formula, symmetry, system, functional, remark, result
Ti3CoAl8, P2/m, "neutral Al vacancy (site 4 of 5), 24-atom cell", HSE06, -, N(E) within ~0.4 eV of E_F 0.411 states/eV per atom
Au3Ag2, P4/m, "neutral Au vacancy (next to 8 Ag and 4 Au), 30-atom cell", r2SCAN, -, N(E) within ~0.4 eV of E_F 0.257 states/eV per atom
Ta2C, Pnma, -, AM05, -, N(E) within ~0.4 eV of E_F 0.259 states/eV per atom
SrIr2Si2, I4/mmm, -, r2SCAN, -, N(E) within ~0.4 eV of E_F 0.261 states/eV per atom
Y3CuAl3, P-1, "gallium dopant on an aluminum site (Ga_Al) (next to 2 Al), site fraction 1/12", PBEsol, -, N(E) within ~0.4 eV of E_F 0.873 states/eV per atom
Pt2Sn3, P63/mmc, "Sc substituting for Sn (10-fold site), 16.7% Sc", optB86b-vdW, -, N(E) within ~0.4 eV of E_F 0.313 states/eV per atom
HfCu4Al, F-43m, "nickel dopant on a copper site (Ni_Cu), site fraction 1/16", PBEsol, -, N(E) within ~0.4 eV of E_F 0.396 states/eV per atom
Mn2CoAl3, P4/mmm, -, PBEsol, -, N(E) within ~0.4 eV of E_F 0.526 states/eV per atom; spin polarization ratio near the Fermi energy -26.29 %; largest on-site spin moment 2.268 Bohr magnetons
ZrS, P4/nmm, -, LDA, -, N(E) within ~0.4 eV of E_F 0.630 states/eV per atom
Tl2TcFCl5, I4mm, -, optB88-vdW, "doubtful: the average over energy may be far from the value at the Fermi level itself, and can even change the other way", N(E) within ~0.4 eV of E_F 0.846 states/eV per atom
A15 Ta3Sn, -, -, HSE06, -, N(E) within ~0.4 eV of E_F 0.778 states/eV per atom
Co3PtPd, R3m, -, r2SCAN+rVV10, -, N(E) within ~0.4 eV of E_F 0.890 states/eV per atom; spin polarization ratio near the Fermi energy -67.63 %; largest on-site spin moment 2.103 Bohr magnetons
SnSb3, R-3m, "Si substituting for Sb, 1 in 24", PBEsol, -, N(E) within ~0.4 eV of E_F 0.403 states/eV per atom
Mn2CoGe, F-43m, "magnesium dopant on a cobalt site (Mg_Co), site fraction 1/8", PBEsol, doubtful, N(E) within ~0.4 eV of E_F 0.770 states/eV per atom; spin polarization ratio near the Fermi energy 61.07 %; total spin moment m_s of the cell 23 Bohr magnetons; largest on-site spin moment 2.646 Bohr magnetons
Ba2Pd6BSb, C2/m, -, PBEsol, -, N(E) within ~0.4 eV of E_F 0.505 states/eV per atom
Pd2SnP, Pnma, "S substituting for P, 1 in 8", r2SCAN, -, N(E) within ~0.4 eV of E_F 0.304 states/eV per atom
ScTiMn4, F-43m, -, WC, -, N(E) within ~0.4 eV of E_F 1.190 states/eV per atom; spin polarization ratio near the Fermi energy 29.65 %; largest on-site spin moment 0.600 Bohr magnetons
Zr4AlC2Sb, P-6m2, "neutral Sb vacancy, 32-atom cell", rev-vdW-DF2, -, N(E) within ~0.4 eV of E_F 0.477 states/eV per atom
SrPd12, Immm, "neutral interstitial nitrogen (N_i), 26-atom supercell", optB88-vdW, -, N(E) within ~0.4 eV of E_F 1.279 states/eV per atom
Sc4Ru2GaSn, R-3m, "lead dopant on a tin site (Pb_Sn), site fraction 1/4", r2SCAN, -, N(E) within ~0.4 eV of E_F 0.485 states/eV per atom
Sc8TaSbS4, Amm2, -, HSE06, -, N(E) within ~0.4 eV of E_F 0.497 states/eV per atom
Hf3Ni4Si4, Immm, "neutral nickel vacancy defect (Vac_Ni), 33-atom supercell", r2SCAN, -, N(E) within ~0.4 eV of E_F 0.371 states/eV per atom
Mg6Bi2N, Fm-3m, -, PBEsol, doubtful, N(E) within ~0.4 eV of E_F 0.335 states/eV per atom
TiPt2Cu, P4/mmm, "zinc dopant on a copper site (Zn_Cu), site fraction 1/8", BLYP, -, N(E) within ~0.4 eV of E_F 0.517 states/eV per atom
Ca3Mg3Pd5AuGa6, C2/m, closely spaced dopants, HISS, -, N(E) within ~0.4 eV of E_F 0.325 states/eV per atom
In2BiSe, Fddd, -, HSE06, -, N(E) within ~0.4 eV of E_F 0.271 states/eV per atom
Rh2AgSe4, I4_1/amd, "neutral rhodium self-interstitial (Rh_i), 28-atom supercell", SCAN+rVV10, -, N(E) within ~0.4 eV of E_F 0.356 states/eV per atom
Ti2Mn2Ir2ZnAl, P-4m2, "neutral Ti vacancy (site 2 of 2), 32-atom cell", PBEsol, -, N(E) within ~0.4 eV of E_F 0.710 states/eV per atom; spin polarization ratio near the Fermi energy -41.37 %; total spin moment m_s of the cell 14.94 Bohr magnetons; largest on-site spin moment 3.068 Bohr magnetons
MoNbAs3, C2/m, -, HSE06, -, N(E) within ~0.4 eV of E_F 0.343 states/eV per atom
U2CuAuSn2, P-6m2, "Ga substituting for Sn (next to 2 Au, 3 Cu and 6 U), 25% Ga", PBEsol, -, N(E) within ~0.4 eV of E_F 1.458 states/eV per atom; spin polarization ratio near the Fermi energy 37.36 %; total spin moment m_s of the cell 9.919 Bohr magnetons; largest on-site spin moment 1.800 Bohr magnetons
Ni5Al3, Cmmm, "silver dopant on a nickel site (Ag_Ni) (next to 6 Al and 7 Ni), site fraction 1/20", PBEsol, -, N(E) within ~0.4 eV of E_F 0.469 states/eV per atom
UGa3, Pm-3m, "lead dopant on a gallium site (Pb_Ga), site fraction 1/24", HSE06, -, N(E) within ~0.4 eV of E_F 0.346 states/eV per atom; total spin moment m_s of the cell 0.000 Bohr magnetons; largest on-site spin moment 2.312 Bohr magnetons